Simulation summary

| crystal | space group | case | method | result |
|---|---|---|---|---|
| ZnAlSbTe | #31 | temperature: 300, grain: 20 | r2SCAN | lattice thermal conductivity along c at 300 K by the Boltzmann equation in r2SCAN 13.72 W/(m K) |
| YSc2O4 | #6 | (100) face | r2SCAN | surface energy 1.26 J/m² |